First-principles data

DFT-PBEsol predicts that InGaO3 (No. 161) has a density of 6.981 g/cm^3, an average distance from each atom to its closest neighbor of 1.979 angstrom, a unit cell dimension a of 5.268 angstrom, a length of lattice vector c of 13.81 angstrom and an average of the 6 shortest interatomic distances from the Ga site of 2.025 angstrom. DFT-r2SCAN gives ZrMoSi4 (No. 67) a density of 5.534 g/cm^3, an average distance from each atom to its closest neighbor of 2.593 angstrom, a unit cell dimension a of 4.643 angstrom, a cell length b of 8.156 angstrom, a length of lattice vector c of 9.494 angstrom and an average of the 10 shortest interatomic distances from the Zr site of 2.780 angstrom. DFT-PBE gives SnSi2 (No. 191) a density of 4.749 g/cm^3, an average distance from each atom to its closest neighbor of 2.675 angstrom, a unit cell dimension a of 4.232 angstrom, a length of lattice vector c of 3.943 angstrom and a smallest separation between any tin atom and another atom of 3.139 angstrom. DFT-r2SCAN predicts that TaNbBi2O10 (Pm) has a density of 6.736 g/cm^3, an average distance from each atom to its closest neighbor of 1.945 angstrom, a unit cell dimension a of 3.947 angstrom, a cell length b of 3.951 angstrom, a length of lattice vector c of 13.46 angstrom and an angle between the a and c axes of the conventional cell of 90.06 degrees. DFT-r2SCAN gives ordered Ta0.4Nb0.6P (No. 12) a density of 8.110 g/cm^3, an average distance from each atom to its closest neighbor of 2.486 angstrom, a unit cell dimension a of 11.98 angstrom, a cell length b of 3.553 angstrom, a length of lattice vector c of 8.723 angstrom and an angle between the a and c axes of the conventional cell of 118.7 degrees. DFT-PBEsol predicts that YPd4B (P6/mmm) has a density of 9.356 g/cm^3, an average distance from each atom to its closest neighbor of 2.400 angstrom, a unit cell dimension a of 5.354 angstrom, a length of lattice vector c of 7.514 angstrom and a mean radius of the first coordination shell around the palladium site of 2.445 angstrom. DFT-PBEsol predicts that InCd3 (No. 221) has a density of 8.629 g/cm^3, an average distance from each atom to its closest neighbor of 3.133 angstrom, a unit cell dimension a of 4.431 angstrom and an average of the 12 shortest interatomic distances from the In site of 3.133 angstrom. DFT-r2SCAN gives InF3 (No. 225) a density of 7.298 g/cm^3, an average distance from each atom to its closest neighbor of 2.333 angstrom, a unit cell dimension a of 5.388 angstrom and an average of the 8 shortest interatomic distances from the In site of 2.333 angstrom. As measured, InF3 (R-3c) has a density of 4.4 g/cm³. DFT-PBEsol predicts that GaIn2AlO6 (No. 146) has a density of 6.465 g/cm^3, an average distance from each atom to its closest neighbor of 1.963 angstrom, a unit cell dimension a of 5.173 angstrom, a length of lattice vector c of 14.04 angstrom and an average of the 6 shortest interatomic distances from the Ga site of 2.010 angstrom. DFT (LDA) predicts that Ta2Nb4C3 (No. 8) has a density of 10.51 g/cm^3, an average distance from each atom to its closest neighbor of 2.165 angstrom, a unit cell dimension a of 11.18 angstrom, a cell length b of 3.088 angstrom, a length of lattice vector c of 7.263 angstrom and an angle between the a and c axes of the conventional cell of 104.0 degrees. DFT-PBEsol gives Na2Li2OSe (No. 166) a density of 2.463 g/cm^3, an average distance from each atom to its closest neighbor of 2.400 angstrom, a unit cell dimension a of 4.220 angstrom, a length of lattice vector c of 20.30 angstrom and an average of the 8 shortest interatomic distances from the Se site of 2.713 angstrom. DFT (LDA) gives Fe2CO (No. 166) (alternating spin-up and spin-down (11-20) planes) a density of 6.877 g/cm^3 and an average distance from each atom to its closest neighbor of 1.919 angstrom. DFT-PBEsol predicts that Au3Hg2 (No. 12) has a density of 17.84 g/cm^3, an average distance from each atom to its closest neighbor of 2.896 angstrom, a unit cell dimension a of 9.200 angstrom, a cell length b of 4.159 angstrom, a length of lattice vector c of 6.592 angstrom and an angle between the a and c axes of the conventional cell of 132.9 degrees. DFT-PBEsol gives HfSn3O8 (No. 111) a density of 8.141 g/cm^3, an average distance from each atom to its closest neighbor of 2.030 angstrom, a unit cell dimension a of 5.041 angstrom, a length of lattice vector c of 5.320 angstrom and a mean radius of the first coordination shell around the tin site of 2.156 angstrom. DFT-PBE predicts that Cu2AlGaO4 (P-3m1) has a density of 5.533 g/cm^3, an average distance from each atom to its closest neighbor of 1.899 angstrom, a unit cell dimension a of 2.946 angstrom, a length of lattice vector c of 11.49 angstrom and an average of the 6 shortest interatomic distances from the Al site of 1.950 angstrom. DFT-PBEsol gives Nb2O5 (No. 55) a density of 3.666 g/cm^3, an average distance from each atom to its closest neighbor of 1.848 angstrom, a unit cell dimension a of 5.653 angstrom, a cell length b of 12.02 angstrom, a length of lattice vector c of 3.544 angstrom and a smallest separation between any niobium atom and another atom of 1.798 angstrom. Experiment gives Nb2O5 (phase not stated) a density of 4.7 g/cm³. DFT-PBE predicts that MgHfHg6 (No. 187) has a density of 13.13 g/cm^3, an average distance from each atom to its closest neighbor of 3.053 angstrom, a unit cell dimension a of 6.477 angstrom, a length of lattice vector c of 4.896 angstrom and an average of the 12 shortest interatomic distances from the Hf site of 3.145 angstrom. DFT-r2SCAN predicts that stannite Ag2ZnSnS4 has a density of 4.783 g/cm^3, an average distance from each atom to its closest neighbor of 2.411 angstrom, a unit cell dimension a of 5.482 angstrom, a length of lattice vector c of 12.20 angstrom and a smallest separation between any tin atom and another atom of 2.426 angstrom. Experimentally, Ag2ZnSnS4 (I-42m) has a = 5.786, c = 10.829 Å (pirquitasite, stannite type). Experimentally, Ag2ZnSnS4 (pirquitasite, I-4) has a density of 4.822 g/cm³ (X-ray density, natural mineral). DFT-PBE predicts that rutile WO2 (P42/mnm) has a density of 10.63 g/cm^3, an average distance from each atom to its closest neighbor of 1.980 angstrom, a unit cell dimension a of 4.997 angstrom, a length of lattice vector c of 2.701 angstrom and an average of the 6 shortest interatomic distances from the W site of 2.032 angstrom. Measurements on WO2 (MoO2 type, monoclinic, P21/c) find a density of 10.82 g/cm³ (X-ray). DFT-PBE gives zinc-blende AlAs (No. 216) a density of 3.592 g/cm^3, an average distance from each atom to its closest neighbor of 2.482 angstrom, a unit cell dimension a of 5.733 angstrom and an average of the 4 shortest interatomic distances from the As site of 2.482 angstrom. When it is measured, the density is 3.717 g/cm³ (zincblende, 300 K) and a = 5.661 Å (cubic, 300 K). DFT-PBE predicts that YInN2 (No. 123) has a density of 6.853 g/cm^3, an average distance from each atom to its closest neighbor of 2.412 angstrom, a unit cell dimension a of 3.411 angstrom, a length of lattice vector c of 4.825 angstrom and an average of the 6 shortest interatomic distances from the In site of 2.412 angstrom. DFT-PBEsol gives SnMgSe2 (R-3m) a density of 5.290 g/cm^3, an average distance from each atom to its closest neighbor of 2.821 angstrom, a unit cell dimension a of 4.048 angstrom, a length of lattice vector c of 19.97 angstrom and an average of the 6 shortest interatomic distances from the Mg site of 2.768 angstrom. DFT-r2SCAN gives Co (Fm-3m) (spins alternating (111) planes) a density of 8.780 g/cm^3 and an average distance from each atom to its closest neighbor of 2.435 angstrom. In the lab, Co (β, fcc (A1), Fm-3m) shows a density of 8.7 g/cm³ (291 K). DFT-PBE gives Bi2FeAlO6 (No. 123) a density of 8.875 g/cm^3, an average distance from each atom to its closest neighbor of 2.058 angstrom, a unit cell dimension a of 3.805 angstrom, a length of lattice vector c of 7.713 angstrom and an average of the 6 shortest interatomic distances from the Fe site of 1.922 angstrom.